Zr10Hg3Sb3 (space group P-62m) by r2SCAN -> bulk modulus B 116 GPa
Ca5Sb2Te2 (space group #64) by r²SCAN+rVV10 -> bulk modulus B 40 GPa
ordered Mg0.25Hg0.75Te (space group #121) by r²SCAN+rVV10 -> bulk modulus B 42 GPa
ZrHfN (space group #164) by r2SCAN -> bulk modulus B 172 GPa